Q: What does r2SCAN+rVV10 give for orthorhombic Br$_3$CsPb (+1% uniaxial strain along [100])?
A: The mean electron effective mass is 0.71 m_e.

Task: estimate the PBE result for AlGaInN$_4$Sc (Cm) (remark: doubtful).
Answer: mean electron effective mass 0.21 m_e

Q: What does LDA give for Se$_4$TeZn$_5$ (I$\bar{4}$m2)?
A: The mean electron effective mass is 0.08 m_e.

Task: estimate the PBE result for Ge$_3$N$_8$Sn$_3$ (P$\bar{6}$).
Answer: mean electron effective mass 0.15 m_e

Q: What does PBE give for AlGa$_2$N$_3$ (P3m1) (+1% biaxial strain in the (0001) plane)?
A: The mean electron effective mass is 0.21 m_e.

Task: estimate the GLLB-SC result for Ge$_3$O$_8$Zr (C222) (+1% biaxial strain in the (001) plane).
Answer: mean electron effective mass 0.41 m_e

Q: What does r2SCAN give for cubic GaN (+2% biaxial strain in the (110) plane)?
A: The mean electron effective mass is 0.16 m_e.
When unstrained GaN (zincblende, F-43m) is measured, the electron mass is 0.15 m_e (band edge).

Q: What does r2SCAN+D3(BJ)-ATM give for beta-InSe?
A: The mean electron effective mass is 0.12 m_e.
In the lab, InSe (phase not stated) shows an electron mass of 0.143 m_e.

Q: What does GLLB-SC give for rock-salt ClLi (Fm$\bar{3}$m) (at 3 GPa)?
A: The mean electron effective mass is 0.47 m_e.

Task: estimate the GLLB-SC result for GeO$_6$Si$_2$ (C2).
Answer: mean electron effective mass 0.58 m_e

Task: estimate the PBEsol result for ZnInGaTe4 (C2) (+3% biaxial strain in the (001) plane).
Answer: mean electron effective mass 0.09 m_e

Task: estimate the r2SCAN result for AuBiS2 (P-6m2).
Answer: mean electron effective mass 0.41 m_e

Q: What does PBEsol give for CdMgO$_3$Zn (P2$_1$) (-3% biaxial strain in the (001) plane) (remark: doubtful: it relaxed to a cell whose proportions differ from the given one's by over 8%)?
A: The mean electron effective mass is 0.20 m_e.

Task: estimate the r2SCAN result for C (Fd$\bar{3}$m) (-1.5% biaxial strain in the (001) plane, other dimensions held).
Answer: mean electron effective mass 0.38 m_e
As measured, unstrained C (diamond, Fd-3m) has an electron mass of 0.386 m_e (single crystal, conductivity, time-resolved cyclotron resonance).

Task: estimate the TPSS result for a two-dimensional (2D) nanosheet of CrGeTe$_3$.
Answer: mean electron effective mass 0.62 m_e

Task: estimate the BLYP result for a two-dimensional (2D) nanosheet of Al$_4$S$_2$SeTe (remark: doubtful).
Answer: mean electron effective mass 0.43 m_e

Task: estimate the PBE result for GeMg$_2$O$_6$Sn (R3).
Answer: mean electron effective mass 0.30 m_e

Task: estimate the GLLB-SC result for Cl$_2$NbS$_2$ (C2/m) (-1.6% uniaxial strain along [100]).
Answer: mean electron effective mass 2.17 m_e

Q: What does PBEsol give for Cu$_2$InO$_4$Sc (P2/m)?
A: The mean electron effective mass is 0.68 m_e.

Task: estimate the PBE result for HfO$_4$Ti (Cm) (-2% uniaxial strain along [010]) (remark: doubtful).
Answer: mean electron effective mass 3.59 m_e

Q: What does r2SCAN give for a two-dimensional (2D) nanosheet of Br$_3$In?
A: The mean electron effective mass is 0.70 m_e.

Q: What does GLLB-SC give for Si (I-43m) (at 1.5 GPa)?
A: The mean electron effective mass is 0.51 m_e.
As measured, Si (phase not stated) at ambient pressure has an electron mass of 0.19 m_e (smallest effective mass).

Q: What does r2SCAN+D3(BJ) give for 1T-Se$_2$Sn (+1.8% shear strain between [1-100] and [0001]) (remark: doubtful)?
A: The mean electron effective mass is 0.33 m_e.
As measured, Se2Sn (P-3m1) has an electron mass of 0.4 m_e (single crystal, effective mass, n-type, uncertainty 0.2).

Task: estimate the LDA result for HfNiSi (F$\bar{4}$3m) (+3% biaxial strain in the (001) plane).
Answer: mean electron effective mass 0.80 m_e

Q: What does PBE give for AgReS$_4$ (I4$_1$/amd) (remark: doubtful)?
A: The mean electron effective mass is 2.04 m_e.

Task: estimate the r2SCAN result for O$_4$SiTi (C2/m) (+3% uniaxial strain along [010], other dimensions held).
Answer: mean electron effective mass 1.37 m_e

Task: estimate the PBE result for AsLi$_2$S$_4$Sc (C2/m) (remark: doubtful).
Answer: mean electron effective mass 0.99 m_e

Task: estimate the AM05 result for MgSe$_2$Te$_2$Zn$_3$ (P3m1) (+0.8% biaxial strain in the (0001) plane).
Answer: mean electron effective mass 0.13 m_e

Task: estimate the PBEsol result for Al$_2$GaN$_3$ (P3m1) (remark: doubtful).
Answer: mean electron effective mass 0.25 m_e

Q: What does PBE+D4 give for hexagonal GaP?
A: The mean electron effective mass is 0.18 m_e.
In experiments on GaP (F-43m), the electron mass is 0.35 m_e (298 K).

Task: estimate the GLLB-SC result for HfSnSe4 (P-3m1).
Answer: mean electron effective mass 0.39 m_e

Q: What does PBE give for Ba$_4$HfO$_{12}$Zr$_3$ (Im$\bar{3}$m)?
A: The mean electron effective mass is 0.48 m_e.